Computed values

6-atom niobium cluster on the (0001) surface of titanium, lowest-energy structure found, unreacted with the surface by r2SCAN+rVV10 (remark: this method missed its lab check; the slab's magnetism may be an artefact) → binding energy per atom relative to isolated adatoms (positive = bound) 0.75 eV, single-atom removal energy, referenced to an isolated adatom on the surface 1.05 eV, E<sub>form</sub> per atom (vs. bulk metal) 0.82 eV, cohesive energy per atom of the adsorbed cluster, including its bonding to the surface, vs. free atoms (positive = bound) 5.94 eV, energy cost of dividing into two surface-bound clusters with 4 and 2 atoms 1.05 eV, energy cost of dividing into two surface-bound clusters with 3 and 3 atoms 1.01 eV
a 5-atom Re cluster on bare cubic TaN(100), distorted, lowest form found, unreacted with the surface by r2SCAN+rVV10 (remark: this method missed its lab check; rests on an intact structure that is metastable against reacting with the surface; the program warned about an electronic state; the slab's magnetism may be an artefact; a soft, vacancy-free slab, unlike the real crystal) → binding energy per atom relative to isolated adatoms (positive = bound) 1.67 eV, single-atom removal energy, referenced to an isolated adatom on the surface 2.92 eV, E<sub>form</sub> per atom (vs. bulk metal) 2.04 eV, cohesive energy per atom of the adsorbed cluster, including its bonding to the surface, vs. free atoms (positive = bound) 5.92 eV, energy cost of dividing into two surface-bound clusters with 3 and 2 atoms 3.71 eV